Calculated properties

Q: What does LC-ωPBE-D3(BJ)/SMD//B3LYP-D4 give for the attack of F⁻(aq) that cleaves the Sn–O linkage in SnF₃–OSi(OH)₃ (a molecular model of tin silicate) (microsolvated by 3 extra waters, 1 mol/L etchant, metal binds the entering ligand first) (remark: this method missed its lab check; includes the metal's uptake of water; the metal may hold too few waters; forms with a further bridge, which can be much lower, were left out)?
A: The Gibbs energy of the reactant complex relative to the separated reactants (25 °C) is -141.6 kJ/mol, the Gibbs energy of the first transition state relative to the separated reactants (Sn-F forms and 2 H transfers, 25 °C) is -82.6 kJ/mol, the Gibbs energy of the first intermediate relative to the separated reactants (with the bond whole and a new group other than water on the metal, 25 °C) is -158.1 kJ/mol, the Gibbs energy of the second transition state relative to the separated reactants (H transfer, 25 °C) is -124.2 kJ/mol, the Gibbs energy of the second intermediate relative to the separated reactants (with the bond whole and a new group other than water on the metal, 25 °C) is -133.4 kJ/mol and the Gibbs energy of the product complex relative to the separated reactants (25 °C) is -140.8 kJ/mol.

Q: What does PBE0-D3(BJ)/SMD//B3LYP-D4 give for the aqueous cleavage of the Ga-O bond of Ga(OH)F(H2O)-OGa(OH)2(H2O) (a cluster model of Ga2O3) by acid hydrolysis with H3O⁺ (3 further explicit waters, etchant at 1 mol/L, hydrolysis) (remark: this method missed its lab check; includes the metal's uptake of water; the metal may hold too few waters; forms with a further bridge, which can be much lower, were left out)?
A: The Gibbs energy of the reactant complex relative to the separated reactants (25 °C) is -26.6 kJ/mol, the Gibbs energy of the transition state relative to the separated reactants (Ga-O breaks, 25 °C) is 19.7 kJ/mol and the Gibbs energy of the product complex relative to the separated reactants (25 °C) is -16.8 kJ/mol.

Q: What does PBE0-D3(BJ)/SMD//B3LYP-D4 give for the SiF₃-NHSiH₃ + HF reaction in water (Si–N bond breaking, silicon nitride cluster model) (no additional explicit H2O molecules, 1 mol/L etchant, associative route) (remark: this method missed its lab check)?
A: The Gibbs energy of the reactant complex relative to the separated reactants (25 °C) is 18.9 kJ/mol, the Gibbs energy of the first transition state relative to the separated reactants (Si-F forms and H transfer, 25 °C) is 79.2 kJ/mol, the Gibbs energy of the intermediate relative to the separated reactants (adduct, 25 °C) is -49.7 kJ/mol and the Gibbs energy of the product complex relative to the separated reactants (25 °C) is -11.9 kJ/mol.

Q: What does PBE0-D3(BJ)/SMD//B3LYP-D4 give for the aqueous cleavage of the Si-Si bond of SiH(OH)-Si on an edge of a ten-atom cage cut from silicon and capped with H, as on a (100) face (a cluster model of silicon) by acid hydrolysis with H3O⁺ (1 M etchant, +3 explicit H2O, direct reaction, no adduct formed) (remark: this method missed its lab check; probably too high, as the hydronium must stay beside the bond)?
A: The Gibbs energy of the reactant complex relative to the separated reactants (25 °C) is 20.9 kJ/mol, the Gibbs energy of the first transition state relative to the separated reactants (Si-O forms, Si-Si breaks and H transfer, 25 °C) is 133.6 kJ/mol, the Gibbs energy of the intermediate relative to the separated reactants (with the bond broken and a new group on the center, 25 °C) is 124.6 kJ/mol and the Gibbs energy of the product complex relative to the separated reactants (25 °C) is -14.2 kJ/mol.

Q: What does ωB97M-V/C-PCM//B3LYP-D4 give for the aqueous cleavage of the Si-Cl bond of Si(SiH3)3-Cl (a cluster model of silicon after a halogen's etch) by acid hydrolysis with H3O⁺ (6 further explicit waters, etchant at 1 mol/L, direct path with no adduct) (remark: this method missed its lab check; probably too high, as the hydronium must stay beside the bond)?
A: The Gibbs energy of the reactant complex relative to the separated reactants (25 °C) is 39.7 kJ/mol, the Gibbs energy of the transition state relative to the separated reactants (Si-O forms, Si-Cl breaks and H transfer, 25 °C) is 60.5 kJ/mol and the Gibbs energy of the product complex relative to the separated reactants (25 °C) is 40.9 kJ/mol.

Q: What does r²SCAN-D4/SMD//B3LYP-D4 give for the oxidation of the Ge–H bond in the SiGe cluster model Ge(SiH₃)(OH)₂–H by H₂O₂ in aqueous solution (3 additional explicit water molecules, 1 M etchant, stepwise oxidation) (remark: this method missed its lab check)?
A: The Gibbs energy of the reactant complex relative to the separated reactants (25 °C) is 10.8 kJ/mol, the Gibbs energy of the intermediate relative to the separated reactants (adduct, 25 °C) is 65.0 kJ/mol, the Gibbs energy of the second transition state relative to the separated reactants (H-O forms, Ge-H breaks and O-O breaks, 25 °C) is 102.8 kJ/mol and the Gibbs energy of the product complex relative to the separated reactants (25 °C) is -369.1 kJ/mol.

Q: What does ωB97M-V/C-PCM//B3LYP-D4 give for the aqueous cleavage of the Si-O bond of Si(OSi(OH)3)2(OH)-OSi(OH)3 (a cluster model of SiO2) by water (helped by H3PO4) (3 extra explicit H2O, [etchant] = 1 M, associative pathway) (remark: this method missed its lab check)?
A: The Gibbs energy of the reactant complex relative to the separated reactants (25 °C) is 2.7 kJ/mol, the Gibbs energy of the first transition state relative to the separated reactants (Si-O forms, 25 °C) is 63.8 kJ/mol, the Gibbs energy of the first intermediate relative to the separated reactants (adduct, 25 °C) is 62.9 kJ/mol, the Gibbs energy of the second intermediate relative to the separated reactants (adduct, 25 °C) is 69.7 kJ/mol, the Gibbs energy of the third transition state relative to the separated reactants (Si-O breaks, 25 °C) is 83.1 kJ/mol and the Gibbs energy of the product complex relative to the separated reactants (25 °C) is 27.5 kJ/mol.

Q: What does PBE0-D3(BJ)/SMD//B3LYP-D4 give for the aqueous Si(SiH₃)₃–Br + H2O reaction (Si–Br cleavage, cluster model of Si following a halogen etch) (cluster-continuum, 1 added explicit waters, pure H2O, addition–elimination via an adduct) (remark: this method missed its lab check)?
A: The Gibbs energy of the reactant complex relative to the separated reactants (25 °C) is 26.6 kJ/mol, the Gibbs energy of the first transition state relative to the separated reactants (Si-O forms, 25 °C) is 27.9 kJ/mol, the Gibbs energy of the intermediate relative to the separated reactants (adduct, 25 °C) is 26.5 kJ/mol and the Gibbs energy of the product complex relative to the separated reactants (25 °C) is 25.7 kJ/mol.